We ran DD-PBE0 on HSE06 geometries on the N_Ge-Vac_Ge associate in germanium-I (at the measured lattice, charge 0, spin 1/2, about Cs symmetry, nucleus: Ge with 4 Ge at 2.44 to 2.48 Å, 5.86 Å from the atom with the most spin, mean of 2 alike) (remark: probably depends on the cell's size; sensitive to the k-mesh; rough, as it's sensitive to the k-mesh; the isotropic part lacks core polarization) and found that its isotropic ⁷³Ge hyperfine coupling a is -8.81 MHz and its axial ⁷³Ge hyperfine coupling b (A∥ = a + 2b) is -2.16 MHz.